We ran r2SCAN meta-GGA on LaRu2P2 [I4/mmm, No. 139] ((110) biaxial strain, ε = +2.4%) and found that its DOS within ~0.2 eV of E_F is 0.548 states/eV per atom, its strain energy is 16.81 meV atom⁻¹ and its average of the two in-plane principal stresses (tension taken as positive) is 6.090 GPa.
When Ti4Co5Ni [P4/mmm, No. 123] is calculated with DFT (PBE) (remark: doubtful), the DOS within ~0.2 eV of E_F is 1.085 states/eV per atom and the largest local spin magnetic moment μ_spin is 0.982 μB.
When V3B4 [Immm, No. 71] ((001) biaxial strain, ε = -1.6%) is calculated with optB88-vdW, the DOS within ~0.2 eV of E_F is 0.411 states/eV per atom, the strain energy is 9.337 meV atom⁻¹ and the average of the two in-plane principal stresses (tension taken as positive) is -11.06 GPa.
When AgAuSn8 [C222, No. 21] is calculated with DFT-LDA, the DOS within ~0.2 eV of E_F is 0.451 states/eV per atom.
We ran DFT (PBEsol) on SrSn2Si2 [P-3m1, No. 164] (under uniaxial strain of +1.5% in the [0001] direction) (remark: doubtful) and found that its DOS within ~0.2 eV of E_F is 0.274 states/eV per atom.
When HfTa4C5 (tetratantalum hafnium pentacarbide) [R-3m, No. 166] (+1% biaxial strain in (0001), no Poisson relaxation) is calculated with r2SCAN meta-GGA, the DOS within ~0.2 eV of E_F is 0.259 states/eV per atom.
When AuZn [Fd-3m, No. 227] is calculated with DFT (PBE), the DOS within ~0.2 eV of E_F is 0.257 states/eV per atom and the ⟨v_F⟩ is 14.00 10⁵ m/s.
When TaMo3As4 [P-6m2, No. 187] (under uniaxial strain of +2% in the [0001] direction) is calculated with PW91, the DOS within ~0.2 eV of E_F is 0.400 states/eV per atom.